DFT results

## SrCuF6 [No. 166]
DFT (r2SCAN) results
permittivity at 633 nm (ε1): 3.6
permittivity at 633 nm (ε2): 2.2